The reaction N-H* + TiCl4 → N-TiCl3* + HCl (first ligand exchange) on AlN(101̄0) passivated with NH₂ on Al and H on N, one on each top-layer atom (0.93 nm² cell) was studied in HSE06-D3(BJ)//r2SCAN+rVV10 (remark: not checked against measurements; other bonds change too), where its reaction energy (from the separated reactants to the separated products) equals -0.99 eV, its reaction energy (from the separated reactants to the adsorbed products, before desorption) equals -2.62 eV and its desorption energy of the gaseous product equals 1.63 eV. the (11-21) twin boundary in WC-type WC was studied in r2SCAN, where its radius of the largest interstitial hole, to the nearest nucleus equals 1.84 Å. Within r2SCAN, an O atom (bonded to 4 In; 2.89 Å from the defect) at interstitial H (charge +1; as a hydroxyl; nearest metals In at 2.4 Å, In at 2.5 Å, In at 2.6 Å, In at 2.8 Å and In at 3.3 Å) in In-Zn-O in the amorphous phase (In:Zn at. ratio 5:1) (remark: such values missed their lab check; a learned potential made the glass) is found to have a quadrupole coupling C_Q of ¹⁷O of -1.39 MHz and a field-gradient asymmetry η of 0.24. an undercoordinated C site (three Si neighbors, one dangling bond) to which F has been added near the boundary between Al₂O₃ and 4H-SiC(0001) (1.1 Å into the 4H-SiC from interface 2, the C face, (000-1), of 4H-SiC against Al2O3) was studied in HSE06 (remark: one site in one model; the passivant also bonds to other atoms), where its net spin moment (charge state 0) equals 0.00 μB, its length of the F atom's shortest bond, to C (charge state 0) equals 1.484 Å and its intrinsic atomic orbital (IAO) charge of the F atom (charge state 0) equals -0.28 e. free-standing monolayer GaTe was studied in G0W0@r2SCAN, where its calculated band gap equals 2.87 eV. An O atom (bonded to 1 In and 3 Ga; 2.77 Å from the defect) at an O vacancy holding one H (charge +1; as H on metal; the missing O was bonded to 2 Ga and 1 Zn; nearest metals Ga at 1.9 Å, Zn at 1.9 Å, Ga at 2.4 Å, Ga at 2.4 Å and Ga at 3.4 Å) in non-crystalline In–Ga–Zn oxide with [In]:[Ga]:[Zn] = 2:1:1 was studied in r2SCAN (remark: such values missed their lab check; a learned potential made the glass), where its quadrupole coupling C_Q of ¹⁷O equals 2.08 MHz and its field-gradient asymmetry η equals 0.66. A C atom (bonded to 2 H, C and S) of intact adsorbed EtSH on amorphous HfO2 with 6.7 OH per nm² (coverage 0.84 per nm²) was studied in PBEsol ΔSCF on r2SCAN+rVV10 geometries (remark: not checked against measurements; one small patch, and a learned potential made the glass), where its core-level C 1s binding-energy shift (relative to C bonded to 2 H, C and S in gaseous EtSH) equals -1.25 eV. the isolated neutral Xe–Xe diatomic system (lowest electronic state found, relative to the separate atoms) was studied in scalar-relativistic PBE0 (remark: the same calculation in r2SCAN missed its lab check on noble gases' repulsion below 80 eV), where its interaction energy (1.4 Å apart) equals 92.80 eV, its interaction energy (1.5 Å apart) equals 68.72 eV, its interaction energy (1.6 Å apart) equals 51.63 eV, its interaction energy (1.8 Å apart) equals 29.87 eV, its interaction energy (2 Å apart) equals 17.33 eV and its interaction energy (2.2 Å apart) equals 10.00 eV. the formation of tmm* and O* from CH₂C(CH₂)CH₂O* on the (0001) surface of ruthenium (tmm: trimethylenemethane) was studied in rev-vdW-DF2 (remark: not checked against measurements), where its reaction energy (each species adsorbed separately) equals -1.19 eV. The band of the bend of OH bonded to Si (one mode per cell) at the reacting site after the step O-H* + O-Hf(NEtMe)3* → (O)2Hf(NEtMe)2* + HNEtMe (earlier: Hf(NEtMe)4 binds at O-H and loses NEtMe as HNEtMe) on a-SiO₂ surface at a coverage of 4.1 OH/nm² (1.5 nm² cell) was studied in PBEsol (remark: not checked against measurements; one small patch, and a learned potential made the glass; the product may have lower forms; rough, from few k-points), where its infrared intensity (per cell, summed over both in-plane directions) equals 620 km/mol. interstitial Ir in amorphous Ru₄₆W₂₈N₂₆ (relaxed from the largest voids, mean over sites) was studied in r2SCAN (remark: a learned potential made the glass), where its Bader charge of Ir (at the easiest hop's saddle) equals -0.26 e, its Bader volume of Ir (at the easiest hop's saddle) equals 17.7 Å³, its magnetic moment of Ir (at the easiest hop's saddle) equals 0.0 μB and its distance from Ir to its nearest atom (at the easiest hop's saddle) equals 2.05 Å. An Al_C center in 4H-SiC (P6₃mc, No. 186) (4H polytype, hexagonal (h) C site, charge -1, no free-carrier scattering, 1e20 defects/cm³, averaged over directions) was studied in HSE06 (partly with r2SCAN force constants) + T-matrix and Boltzmann transport (remark: the same calculation in r2SCAN missed its lab check on dopants that give free carriers; the defect's scattering is probably a little low; from a small supercell, whose images affect the defect strongly), where its reduction of the lattice thermal conductivity at 300 K equals 54 % and its added thermal resistivity at 300 K equals 2.5 m K/kW.